Computed values

| Compound | Space group | Case | Functional | Remark | Result | experiment |
|---|---|---|---|---|---|---|
| RhTe2 | Pnnm | - | PBEsol+SOC | doubtful: the average over energy may be far from the value at the Fermi level itself, and can even change the other way | near-Fermi-level density of states (DOS, window half-width ≈ 0.2 eV) 0.748 states/eV per atom | - |
| ordered Hf$_{0.5}$Zr$_{0.5}$O$_{2}$ | P-4m2, no. 115 | -1% uniaxial strain along [001] | GW (G₀W₀@LDA) | - | calculated minimum direct energy gap 6.121 eV | - |
| Ga3P2As | Cc | -3% biaxial strain in the (001) plane, other dimensions held | PBE | doubtful | CBM effective mass 0.25 m0 | - |
| copper fluoride (CuF$_{2}$) | P4$_{2}$/mnm, no. 136 | - | PBEsol | - | crystal density 5.032 g cm⁻³; average nearest-neighbour interatomic distance 1.945 Å; lattice parameter a 4.640 Å; lattice constant c 3.113 Å; average distance from the Cu site to its 6 nearest neighbors 2.016 Å | CuF2 (P21/c): density = 4.85 g/cm³ |